Ti$_{7}$Co$_{3}$ (P6$_{3}$mc) by r²SCAN → CIE 1976 lightness 80, a* (CIELAB colour) 3, CIE b* 1, chroma in the CIE L*a*b* colour space 3
Rb$_{5}$GdO$_{4}$ (Pmmn) by r2SCAN+rVV10 → V$_{zz}$(Gd) 9.91 ×10²¹ V/m², Gd quadrupolar asymmetry parameter η$_{Q}$ 0.37, magnitude of the Gd quadrupole coupling constant 304 MHz, highest Gd NQR frequency 156 MHz
koettigite (Zn$_{3}$(AsO$_{4}$)$_{2}$·8H$_{2}$O) by r2SCAN+rVV10 shifted to the HSE06 gap → static index of refraction (electronic only) 1.65, electronic part of the relative permittivity (ε$_{el}$) 2.73, index of refraction at 589 nm 1.67, long-wavelength birefringence 0.034, birefringence at 589 nm 0.034, V-number 62 [observed: refractive index = 1.638 (koettigite, at 589 nm)]
AgCuF$_{6}$ (R-3) by r²SCAN → ab-plane hole mass 1.9 mₑ, m$_{h}$* (∥ c) 2.9 mₑ